Simulation summary

Q: What does HSE06 ΔSCF on r2SCAN+rVV10 geometries give for a surface Hf atom (bonded to 6 O, and to O of the adsorbate; 1.9 Å below the adsorbate-free surface's top heavy atom; one of 2 alike) beside intact adsorbed 2,2,6,6-tetramethyl-3,5-heptanedione (enol) on hydroxylated monoclinic HfO2(-111), with 2.3 terminal OH and 2.3 bridging OH per nm² (coverage 0.57 per nm²) (remark: its lab check passed, but had no case like this; its calibration, in a metal, may not carry over; at best metastable, as a reacted form is lower; less sure for a transition metal in a compound)?
A: The core-level Hf 4f7/2 binding energy (from the vacuum level of the adsorbate-free surface, calibrated to one measured line) is 21.47 eV.